{"formula": "post-reactive complex for Rh(CH3)F5 + Al(CH3)3 → Rh(CH3)2F4 + Al(CH3)2F (ligand exchange, gas phase)", "case": "quartet", "xc": "ωB97X-D3(BJ)", "Al-F internuclear distance for the bond formed in going from reactants to products [Å]": 1.67, "Al–F Mayer BO (bond made in the reaction)": 1.05}
{"formula": "intermediate in the gas-phase exchange of ligands between WO(CH3)2F2 and Al(CH3)3 to give WO(CH3)3F and Al(CH3)2F", "case": "singlet, with both the old and the new bonds", "xc": "ωB97X-V", "Al-F internuclear distance for the bond formed in going from reactants to products [Å]": 1.76, "Al–F Mayer BO (bond made in the reaction)": 0.69}
{"formula": "gas-phase reaction Al(C2H5)2F + HF → Al(C2H5)F2 + C2H6", "xc": "ωB97X-D3(BJ)", "Al-F distance (new bond, first product) [Å]": 1.65, "Mayer bond order of the new Al-F bond in the first product": 1.10, "charge on Al in the first product from Hirshfeld population analysis [e]": 0.72, "r(H–C) for the bond formed in the second product [Å]": 1.10, "Mayer bond order of the second product's new hydrogen–carbon bond": 0.98}
{"formula": "pre-reaction complex of the gas-phase ligand exchange PtHF5 + AlH3 → PtH2F4 + AlH2F", "case": "triplet", "xc": "ωB97X-D3(BJ)", "Al-F internuclear distance for the bond formed in going from reactants to products [Å]": 1.76, "Al–F Mayer BO (bond made in the reaction)": 0.76}